Simulation summary

When the dissociation of adsorbed PF$_3$ into adsorbed PF$_2$ and F on Mo(110) is calculated with harmonic transition-state theory on optB88-vdW//rev-vdW-DF2 (remark: the same calculation in rev-vdW-DF2 missed its lab check on barriers), the base-10 logarithm of the forward reaction rate constant in s⁻¹ at 200 °C is 10.1, the base-10 logarithm of the forward reaction rate constant in s⁻¹ at 300 °C is 10.6, the base-10 logarithm of the forward reaction rate constant in s⁻¹ at 400 °C is 11.0, the log₁₀(k_−1/s⁻¹), reverse step, per site with θ = 1 for each reacting adsorbate, T = 300 °C is 1.1 and the log10 of the reaction probability per incident gas molecule at 300 °C is 0.0.